DFT results

Formula & Case & Functional & ΔZPE‡ relative to the adsorbed pre-reaction complex [eV] & ΔE$_{ZPE}$ of the TS, referenced to infinitely separated reactants [eV] & ΔE$_{ZPE}$ for reactant adsorption before reaction [eV] & Change in zero-point energy from isolated reactants to isolated products [eV] \\
\hline
OH-terminated α-cristobalite SiO$_{2}$(101) with 4.9 OH nm⁻² as single silanols & reaction B-O-H* + ZrCl4 → B-O-ZrCl3* + HCl (next cycle's ligand exchange; following O-H* + BCl3 → O-BCl2* + HCl and then O-BCl2* + H2O → O-BCl(OH)* + HCl and then O-BCl(OH)* + H2O → O-B(OH)2* + HCl; the grafted B is bonded to one O of the surface), calculated in a cell of 1.63 square nanometers & r2SCAN+rVV10 & -0.15 & -0.13 & 0.01 & -0.14 \\